DFT results

We ran SevenNet-l3i5 (machine-learned potential) on ordered Zr0.5Ti0.5O2 [Cm] and found that its atomic volume is 14 Å³ per atom.
When a neutral Ga interstitial in SrLaGa2 [P-1] (32-atom cell) is calculated with GGA-PBEsol, the density of electronic states g(E) within roughly 0.4 eV on either side of the Fermi level is 0.777 states/eV per atom.
We ran MACE-MPA-0 (machine-learned potential) on ordered Sc0.6Ga0.4N [Immm] and found that its atomic volume is 11 Å³ per atom.
We ran r²SCAN on Cl replacing O (site 3 of 3) in Ca3O5Si [P63mc] (1 in every 20 substituted) and found that its computed width of the largest electronic gap close to EF is 1.572 eV and its computed gap between the highest occupied and lowest unoccupied levels is 1.572 eV.
When neutral Ni on the Sc site (6-fold site) in Ni4P4Sc3 [C2/m] (33-atom supercell, referenced to the pure elements) is calculated with r²SCAN, the defect formation enthalpy ΔHf is 3.7 eV.
When La2N3OTa [Immm] is calculated with r²SCAN, the E_form is -2.0 eV atom⁻¹.
We ran r²SCAN on Si substituting for Ge in V7Ge [Pm-3] (1 in 4) and found that its density of electronic states g(E) within roughly 0.4 eV on either side of the Fermi level is 0.982 states/eV per atom.
When NiZn6 [Cmcm] is calculated with r²SCAN+rVV10, the density of electronic states g(E) within roughly 0.4 eV on either side of the Fermi level is 0.252 states/eV per atom.
We ran MACE-MPA-0 (machine-learned potential) on ScSe2Y [Cm] and found that its B0 is 81 GPa.
We ran r²SCAN on the Ni3P (001) surface [Cmcm] (6.6 Å thick film) and found that its work function φ is 3.9 eV.
We ran HSE on Hg2Al3GaSe4Te4 [C2] and found that its computed energy band gap is 1.6 eV.
We ran HSE12s on a neutral Mo vacancy defect in ordered W0.6Mo0.4Ge0.2Si1.8 [Fmm2] (calculated in a cell of 45 atoms) and found that its density of electronic states g(E) within roughly 0.4 eV on either side of the Fermi level is 0.091 states/eV per atom.
When Ga2Si2O7 [C2/m] is calculated with r²SCAN+D4, the E_form is -2.6 eV atom⁻¹.
We ran PBEsol+U on a (001) slab of Ni4O5Zn (thickness ≈ 7 Å, indexed as {110} in the underlying cubic cell, Co substituted for the outermost Ni) and found that its density of electronic states g(E) within roughly 0.2 eV on either side of the Fermi level is 0.660 states/eV per atom, its spin polarization P close to the Fermi level is -81.78 % and its largest single-site spin moment (m_max) is 2.639 μ_B.
When Pb replacing Ga in AgGaSe4Zn2 [I-42m] (1 in every 4 substituted) is calculated with r²SCAN, the computed width of the largest electronic gap close to EF is 0.569 eV and the computed gap between the highest occupied and lowest unoccupied levels is 0.000 eV.
We ran GGA-PBEsol on the (100) surface of Co3PtPd2 [C2/m] (10.9 Å film) and found that its computed energy band gap is 0.0 eV.
When the (110) surface of Fe2Ir3Zn [P4/mmm] (5.7 Å film) is calculated with GGA-PBEsol, the computed energy band gap is 0.0 eV.
When neutral Al on the As site (site 2 of 3) in AlAs3Ga5Sb3 [Pm] (24-atom supercell, referenced to the pure elements) is calculated with LDA (remark: doubtful: it includes the strain energy of another functional's geometry), the defect formation enthalpy ΔHf is 1.7 eV.
We ran r²SCAN on AuGeLa2 [P4/mmm] and found that its computed energy band gap is 0.0 eV.
We ran GGA-PBEsol on Ca2Au3InAl4 [P-4m2] and found that its density of electronic states g(E) within roughly 0.4 eV on either side of the Fermi level is 0.423 states/eV per atom.
When TaZn3 [P4/mmm] is calculated with rev-vdW-DF2, the density of electronic states g(E) within roughly 0.4 eV on either side of the Fermi level is 0.261 states/eV per atom.
When TaTiRu4Rh2Al4 [I4mm] is calculated with rMS-RPBEl (remark: doubtful: it includes the strain energy of another functional's geometry), the mixing energy relative to TiRu2RhAl2 and TaRu2RhAl2 in the P4mm structure is -14.88 meV per atom.
When AlTi3 (P63/mmc) is measured, the formation enthalpy is -100.4 kJ/mol (300 K). We ran r²SCAN+D3(BJ)-ATM on D019 AlTi3 and found that its E_form is -0.3 eV atom⁻¹.
When Pd3RhNi [Cm] is calculated with r²SCAN, the ρ is 11.35 g/cm3, the average distance from each atom to its closest neighbor is 2.672 angstrom, the length of lattice vector a is 8.564 angstrom, the b is 3.818 angstrom, the unit-cell parameter c is 6.066 angstrom and the conventional-cell β is 134.8 deg.